{"compound": "gas-phase dissociative electron attachment e⁻ + TeMe(SiH3) → TeMe + SiH3⁻", "method": "r2SCAN-D4//ωB97X-D3(BJ)", "remark": "not checked against measurements", "thermodynamic threshold (T = 0 K) [eV]": 1.20}